DFT results

crystal & space group & theory & remark & FM stabilisation energy with both spin configurations on a common structure [meV per magnetic atom] & shift in FM stabilisation energy relative to antiparallel order for each 1% of volume expansion [meV per magnetic atom] & ratio of local moment magnitudes in the ferromagnetic state to those in the antiferromagnetic state & (V_↑↑ − V_↑↓)/V_↑↓ [%] \\
\hline
G-phase Sc$_6$Co$_{16}$Si$_7$ & - & r²SCAN & - & -19.9 & -3.27 & 0.73 & -1.40 \\
Ho$_3$Fe$_4$Ge$_4$ & Immm, No. 71 & r²SCAN & 4f moments left out & -97.0 & 0.43 & 1.05 & 0.14 \\
Heusler Co2NbAl & Fm-3m & r2SCAN+rVV10 & - & 129.8 & -3.04 & 0.93 & -0.92 \\
FeCo$_3$Ni$_3$ & P6$_3$/m, No. 176 & r²SCAN & - & 98.9 & -0.95 & 1.04 & -0.66 \\